First-principles data

Calculations on zinc chromite (ZnCr2O4) [P1, No. 1] with r2SCAN+U yield a formation energy of -2.2 eV per atom. Measurements on ZnCr2O4 (Fd-3m) find a formation enthalpy of -1554 kJ/mol (298 K).
With r2SCAN+rVV10, we obtain for Sr2CaGeN [P4/mmm, No. 123] a formation energy of -0.8 eV per atom.
Calculations on strontium iridium silicide (SrIrSi3) [I4mm, No. 107] with r2SCAN yield a formation energy of -0.6 eV per atom.
With r2SCAN+rVV10, we obtain for rubidium silver uranium selenide (Rb2Ag2USe4) [C2/m, No. 12] a formation energy of -1.2 eV per atom.